compound & case & method & remark & work function Φ at 8.9 nm⁻² [eV] & Bader net charge per adsorbed species (mean) at 8.9/nm² [e] \\
\hline
CH(ads) on Cu(111) & 0.9 nm² surface supercell & rev-vdW-DF2 & the surface itself rearranges; at best metastable in rev-vdW-DF2 & 4.13 & -0.60 \\